Computed values

* Sr2Ag2S2Se (space group No. 12): PET-OMat-S (machine-learned potential) G_H 22.66 GPa, isotropic Young's modulus in the Voigt–Reuss–Hill (VRH) scheme 58.19 GPa, frequency of the highest optical mode at Γ in the computed cell 238.5 cm-1, Poisson's ratio from the Hill-averaged bulk and shear moduli 0.284, longitudinal wave speed c_L in a polycrystal 3.919 km s⁻¹, transverse sound velocity v_t of the polycrystalline aggregate 2.153 km s⁻¹
* BeZnI4 (space group I222): SevenNet-l3i5+D3(BJ) (machine-learned potential) G_H 5.30 GPa, isotropic Young's modulus in the Voigt–Reuss–Hill (VRH) scheme 13.38 GPa, Poisson's ratio from the Hill-averaged bulk and shear moduli 0.263
* HfPtSi (space group Pnma): PET-OMAD-S (machine-learned potential) G_H 93.21 GPa, isotropic Young's modulus in the Voigt–Reuss–Hill (VRH) scheme 239.9 GPa, Poisson's ratio from the Hill-averaged bulk and shear moduli 0.287, longitudinal wave speed c_L in a polycrystal 4.704 km s⁻¹, transverse sound velocity v_t of the polycrystalline aggregate 2.572 km s⁻¹, θ_D from elastic constants 340.4 K
* ordered Mg0.5Cd0.5O (space group No. 160): DFT-PBEsol G_H 27.95 GPa, isotropic Young's modulus in the Voigt–Reuss–Hill (VRH) scheme 77.14 GPa, c11 147.6 GPa, c12 77.96 GPa, c13 79.76 GPa
* LiTlS (space group No. 129): rev-vdW-DF2 G_H 10.47 GPa, isotropic Young's modulus in the Voigt–Reuss–Hill (VRH) scheme 27.77 GPa, c11 59.41 GPa, c12 10.46 GPa, c13 20.75 GPa
* TaMo2Pt (space group No. 40): PET-MAD-S 1.6 (machine-learned potential) G_H 79.76 GPa, isotropic Young's modulus in the Voigt–Reuss–Hill (VRH) scheme 212.1 GPa, Poisson's ratio from the Hill-averaged bulk and shear moduli 0.329, longitudinal wave speed c_L in a polycrystal 4.614 km s⁻¹, transverse sound velocity v_t of the polycrystalline aggregate 2.327 km s⁻¹, θ_D from elastic constants 308.2 K
* PdAg7 (space group No. 225): MACE-MPA-0 (machine-learned potential) G_H 31.00 GPa, isotropic Young's modulus in the Voigt–Reuss–Hill (VRH) scheme 83.62 GPa, c11 114.5 GPa, c12 81.03 GPa, c44 46.84 GPa, Poisson's ratio from the Hill-averaged bulk and shear moduli 0.349
* Rb2KIrCl6 (space group No. 87): PET-MAD-S 1.6 (machine-learned potential) (remark: doubtful: the cell is unstable against strain in DFT) G_H 5.32 GPa, isotropic Young's modulus in the Voigt–Reuss–Hill (VRH) scheme 14.81 GPa, c11 34.55 GPa, c12 19.75 GPa, c13 12.64 GPa, c33 47.74 GPa
* ScInS2 (space group No. 160): DFT-PBEsol G_H 29.21 GPa, isotropic Young's modulus in the Voigt–Reuss–Hill (VRH) scheme 73.85 GPa, c11 92.10 GPa, c12 28.61 GPa, c13 28.38 GPa, c33 117.0 GPa
* Cs2PbF2Cl2 (space group I4/mmm): SevenNet-l3i5 (machine-learned potential) G_H 10.78 GPa, isotropic Young's modulus in the Voigt–Reuss–Hill (VRH) scheme 27.44 GPa, c11 45.86 GPa, c12 17.86 GPa, c13 6.42 GPa, c33 33.07 GPa
* Rb2NaLiTe2 (space group No. 115): SevenNet-l3i5 (machine-learned potential) G_H 7.61 GPa, isotropic Young's modulus in the Voigt–Reuss–Hill (VRH) scheme 19.58 GPa, c11 24.27 GPa, c12 9.60 GPa, c13 11.33 GPa, c33 24.56 GPa
* Pb6HgSe7 (space group No. 139): GFN1-xTB (tight binding) G_H 40.54 GPa, isotropic Young's modulus in the Voigt–Reuss–Hill (VRH) scheme 105.7 GPa, c11 147.8 GPa, c12 111.6 GPa, c13 9.73 GPa, c33 250.1 GPa
* ordered Al0.2Ga0.8As (space group No. 160): PET-OMat-S (machine-learned potential) G_H 38.98 GPa, isotropic Young's modulus in the Voigt–Reuss–Hill (VRH) scheme 96.32 GPa, Poisson's ratio from the Hill-averaged bulk and shear moduli 0.235, empirical Vickers hardness estimate 5.886 GPa, longitudinal wave speed c_L in a polycrystal 4.868 km s⁻¹, transverse sound velocity v_t of the polycrystalline aggregate 2.863 km s⁻¹
* BaCaLa2Rh (space group No. 123): PET-OMAD-S (machine-learned potential) G_H 13.17 GPa, isotropic Young's modulus in the Voigt–Reuss–Hill (VRH) scheme 34.62 GPa, c11 69.32 GPa, c12 28.36 GPa, c13 13.56 GPa, c33 42.64 GPa
* Na4Au2PBi (space group No. 38): DFT-PBEsol G_H 14.50 GPa, isotropic Young's modulus in the Voigt–Reuss–Hill (VRH) scheme 37.43 GPa, Poisson's ratio from the Hill-averaged bulk and shear moduli 0.291, longitudinal wave speed c_L in a polycrystal 2.792 km s⁻¹, transverse sound velocity v_t of the polycrystalline aggregate 1.516 km s⁻¹
* Cs6Au4BrCl (space group I4/mmm): rev-vdW-DF2 G_H 9.24 GPa, isotropic Young's modulus in the Voigt–Reuss–Hill (VRH) scheme 22.87 GPa, frequency of the highest optical mode at Γ in the computed cell 106.5 cm-1, Poisson's ratio from the Hill-averaged bulk and shear moduli 0.237, longitudinal wave speed c_L in a polycrystal 2.106 km s⁻¹, transverse sound velocity v_t of the polycrystalline aggregate 1.236 km s⁻¹